zinc-blende BP(110) surface, 6.4 Å film / PBEsol / valence band maximum below the vacuum level: 5.75 eV
As<sub>4</sub>S<sub>2</sub>Se<sub>2</sub>Br<sub>3</sub>Cl in Pm, monoclinic / LDA (remark: doubtful: it includes the strain energy of another functional's geometry) / heat of formation: -0.49 eV/atom
Pb<sub>2</sub>CdAs<sub>2</sub>(100) surface in Cmc2<sub>1</sub>, orthorhombic, 6.7 Å film / PBEsol / EA: 3.79 eV
14H-CdI2 in P3m1, sheet, 3 layers / HSE06@PBE / valence band maximum below the vacuum level: 6.81 eV